Calculated properties

a-InGaZnO4 at a low density of 5.24 g/cm³, 10 O atoms (those within 4 Å of the defect) at an O vacancy (charge +2; the missing O was bonded to 1 In, 1 Ga and 2 Zn; nearest metals In at 2.3 Å, Zn at 2.4 Å, Zn at 2.5 Å, Ga at 2.8 Å and Zn at 3.4 Å) by r2SCAN (remark: not checked against measurements; a learned potential made the glass; without the cell's charged background, about 0.2 eV higher per unit of positive charge) → mean initial-state O 1s binding-energy shift (relative to the same atoms without the defect) 0.34 eV